{"formula": "GaAl3", "sg": "Pm-3m", "case": "(211) surface", "xc": "DFT-r2SCAN", "specific surface energy [J/m^2]": 0.85}
{"formula": "matteuccite (NaHSO4·H2O)", "xc": "r2SCAN+rVV10", "bulk modulus B_0 [GPa]": 32}
{"formula": "ordered Hf0.5Zr0.5N (10-14) surface", "sg": "R-3m, no. 166", "xc": "the study of adsorption in HSE06+D4 (starting from r2SCAN's structures)", "HSE06-D4 E_ad of H [eV]": -0.42, "HSE06-D4 E_ad of S [eV]": -1.70, "E_ads(H) − E_ads(S) (HSE06+D4) [eV]": 1.28}
{"formula": "Ba3Sc2Cr2As2O5", "sg": "I4/mmm, no. 139", "case": "neutral O vacancy, O-rich conditions", "xc": "DFT-r2SCAN", "E_form [eV]": 5.18}
{"formula": "Y2Ni2Bi (010) surface", "sg": "Cmmm, no. 65", "xc": "the study of adsorption in HSE06+D4 (starting from r2SCAN's structures)", "HSE06-D4 adsorption energy of OH [eV]": -1.59, "HSE06-D4 E_ad of Cl [eV]": -2.13, "chlorine adsorption energy minus OH adsorption energy from HSE06 with the D4 dispersion correction [eV]": -0.54}
{"formula": "CaPd5P2 (103) surface", "sg": "Immm, no. 71", "xc": "DFT-r2SCAN", "E_vac − E_F [eV]": 4.50}
{"formula": "ordered HfAs0.5P0.5", "sg": "P6_3/mmc, no. 194", "xc": "DFT-r2SCAN", "heat of formation [eV/atom]": -1.23}
{"formula": "2H-WS2", "sg": "P63/mmc", "xc": "r2SCAN+rVV10", "total magnetic moment per atom [Bohr magnetons per atom]": 0.00}
{"formula": "YRhSn (10-11) surface", "sg": "P-62m, no. 189", "xc": "DFT-r2SCAN", "specific surface energy [J/m^2]": 1.32}
{"formula": "Fe3CoGa (100) surface", "sg": "Cm, no. 8", "xc": "RPBE", "RPBE ΔE_ads(*H) [eV]": -0.46, "adsorption energy of CH3 calculated with the RPBE functional [eV]": 0.85, "H adsorption energy minus CH3 adsorption energy (RPBE) [eV]": -1.31}
{"formula": "In3AsTe3", "sg": "Cm, no. 8", "xc": "DFT-HSE06", "calculated smallest direct gap [eV]": 0.44, "calculated band gap in the presence of spin-orbit coupling [eV]": 0.35}
{"formula": "W2B (103) surface", "sg": "I4/mcm, no. 140", "xc": "DFT-r2SCAN", "specific surface energy [J/m^2]": 3.45}